Sc2InS (scandium indium sulfide) (P63/mmc) by DFT (r2SCAN) -> net magnetic moment 0.0 μB/atom